Calculated properties

Within DFT (LDA), cadmium-site aluminum (Al_{Cd}) (next to 3 S and 1 Se) in monoclinic Cd2Zn4S5Se (Pm) (site fraction 1/4) (remark: doubtful: it includes the strain energy of another functional's geometry) is found to have a ΔE_sub of 0.2 eV.

Titanium-site bismuth (Bi_{Ti}) in rhombohedral Ti3AlC (R-3m) (site fraction 1/21) was studied in MACE-MPA-0 (machine-learned potential), where its ΔE_sub equals 4.1 eV.

Within DFT-r2SCAN, copper-site platinum (Pt_{Cu}) in cubic MgHfCu4 (F-43m) (site fraction 1/16) is found to have a ΔE_sub of -1.5 eV.

Within DFT-r2SCAN, Y incorporated on the Ra sublattice in NaCl-type RaO (substituted fraction x = 1/16) (remark: doubtful) is found to have a ΔE_sub of -1.0 eV.

Silicon-site germanium (Ge_{Si}) (site 4 of 4) in monoclinic Nb4IrPd3Si4 (Pm) (site fraction 1/8) was studied in rMS-RPBEl (remark: doubtful: it includes the strain energy of another functional's geometry), where its ΔE_sub equals 0.6 eV.

Gallium-site zinc (Zn_{Ga}) in trigonal GaAl3N2P2 (P3m1) (site fraction 1/4) was studied in DFT-PBEsol, where its ΔE_sub equals 0.2 eV.

Within DFT-HSE06, aluminum-site germanium (Ge_{Al}) (site 2 of 3) in monoclinic TiCu6Al6 (C2/m) (site fraction 1/12) (remark: doubtful: it includes the strain energy of another functional's geometry) is found to have a ΔE_sub of 0.6 eV.

Within MACE-MPA-0 (machine-learned potential), platinum-site silver (Ag_{Pt}) (12-fold site) in tetragonal Pt5InGe (P4/mmm) (site fraction 1/20) is found to have a ΔE_sub of 0.4 eV.

Within MACE-MPA-0 (machine-learned potential), Hf substituting for K in KAg2 (P63/mmc) (1 in 12) is found to have a ΔE_sub of 2.0 eV.

Within DFT-HSE06, tellurium-site gallium (Ga_{Te}) (site 1 of 3) in α-arsenic(III) telluride (site fraction 1/18) (remark: doubtful: it includes the strain energy of another functional's geometry) is found to have a ΔE_sub of 1.7 eV.

Cadmium-site chromium (Cr_{Cd}) in rocksalt cadmium(II) sulfide (site fraction 1/27) was studied in MACE-MPA-0 (machine-learned potential), where its ΔE_sub equals 0.0 eV.

Magnesium-site gallium (Ga_{Mg}) in tetragonal MgZnSn2As4 (I-4) (site fraction 1/5) was studied in DFT (LDA) (remark: doubtful: it includes the strain energy of another functional's geometry), where its ΔE_sub equals 0.8 eV.